Simulation summary

[HSE] BeCd3O4 (Pmn21): calculated band gap = 1.84 eV
[r²SCAN] NiCs2Te2 (Cmmm): ion-clamped dielectric constant (r²SCAN) = 6.69
[r²SCAN] (111) FeWSi surface (F-43m), without spin polarization (remark: may be polar): surface energy γ = 2.96 J/m²
[r²SCAN+rVV10] B4AsP3 (P3m1): elastic shear modulus = 164 GPa, modulus of elasticity = 370 GPa
[r²SCAN] AuAlTe2 (I-42d): ρ = 6.63 g/cm³, energy relative to the most stable decomposition products = 43 meV per atom, energy of cohesion = 3.23 eV/atom
[DD-r²SCANH with spin-orbit coupling] AlInSb2 (I-42d): DD-r2SCANH minimum direct gap minus fundamental gap = 0.00 eV
[r²SCAN] (110) Ru2VSc surface (Fm-3m): workfunction = 4.15 eV
[r²SCAN] Pd2V4C3 (P-3m1): ρ = 7.69 g/cm³, energy relative to the most stable decomposition products = 39 meV per atom, energy of cohesion = 6.02 eV/atom, density of states at the Fermi energy = 0.62 per eV per atom
[r²SCAN] K6Li4Ba5Mg5H30 (P1): ion-clamped dielectric constant (r²SCAN) = 3.65
[r²SCAN] Ru6Tl4O19 (R3): magnetization M = 0.01 μ_B/atom
[r²SCAN] VTiAlO4 (Imma): E_form = -2.97 eV/atom
[r²SCAN] Nb3Pb (P4/nmm): magnetization M = 0.00 μ_B/atom
[HSE] PaCa2N3 (C2/c): calculated minimum direct band gap = 2.57 eV, calculated Eg^SOC = 2.30 eV
[r²SCAN] Ba4As2Se (I-42d), neutral missing selenium atom, Se-rich conditions: energy of formation = 5.00 eV
[r²SCAN+rVV10] Al2TaSbO8 (Imm2): electron density-of-states effective mass = 0.97 m₀, hole density-of-states effective mass = 1.63 m₀, minimum interband spacing to the next-higher band over near-edge electron states = 0.97 eV, effective electron mass mn* in the direction of lowest mass = 0.58 m₀, effective electron mass mn* in the direction of largest mass = 3.46 m₀, energy of the lowest opposite-spin conduction state above the conduction band minimum = 0.00 eV
[r²SCAN] Hf8O15F2 (C2/c): elastic shear modulus = 88 GPa, modulus of elasticity = 227 GPa
[r²SCAN] (001) AuLiO2 surface (P42/mmc): surface energy γ = 1.11 J/m²
[r²SCAN] (111) CrSi11O25 surface (P2), without spin polarization (remark: may be polar): surface energy γ = 1.58 J/m²
[r²SCAN] (101) FeGe16Si6O48P surface (P1) (remark: perhaps lowered by a distortion): surface energy γ = 1.31 J/m²
[rev-vdW-DF2] MgAsTe2Br (R-3m): ρ = 5.17 g/cm³, energy relative to the most stable decomposition products = 45 meV per atom
[r²SCAN+rVV10] BaLi2Si (Pmmn): compression modulus = 29 GPa
[r²SCAN] MgLi2GeSe4 (I-4): ρ = 3.63 g/cm³, energy relative to the most stable decomposition products = -5 meV per atom, energy of cohesion = 3.42 eV/atom [lab value: MgLi2GeSe4 (orthorhombic): density = 3.686 g/cm³ (single crystal, 153 K, calculated from X-ray cell)]
[r²SCAN] Pb4Hf6B3 (P-3m1): V/N = 20.2 Å3/atom
[the study of adsorption in HSE06+D4 (starting from r²SCAN's structures)] (001) PdW2 surface (C2/m): adsorption energy ΔE_H calculated with HSE06+D4 = -0.40 eV
[r²SCAN] (311) C15 Rh2Y surface: surface energy γ = 1.91 J/m²
[r²SCAN] Pd9Cs2Ge2Si2 (P-62m): magnetization M = 0.00 μ_B/atom
[r²SCAN] Be4CoFe (F-43m): mean energy for a set of vacant lattice sites = 2.05 eV
[r²SCAN] Th2NiN3 (Immm) (remark: the magnetic order is undecided): magnetization M = 0.00 μ_B/atom
[HSE] Re2Ca2NaRbO10 (P4/nmm): calculated band gap = 3.29 eV
[r²SCAN+rVV10] SnGe2F8 (P21/c): E_form = -2.44 eV/atom
[r²SCAN+rVV10] AlGaIn2P4 (P2221): ρ = 4.12 g/cm³, energy relative to the most stable decomposition products = 6 meV per atom, energy of cohesion = 3.76 eV/atom
[PET-OMat corrected by r²SCAN, by classical dynamics] IrBa3O6 (C2/m) (remark: an upper limit): log10 of the O tracer diffusion coefficient (or its upper bound) at 1200 K with 2% O vacancies, from MD with a DFT-corrected potential = -8.47 cm²/s, base-10 logarithm of the partial ionic conductivity of oxygen at 1200 K with 2% of O sites unoccupied (value or upper bound) = -3.15 log₁₀ of S/cm